Computed values

Compound & Space group & Case & Method & Calculated band gap [eV] \\
\hline
Sc2PbTiO6 & R3 & +3.6% biaxial strain in the (0001) plane, other dimensions held & LDA+U & 2.58 \\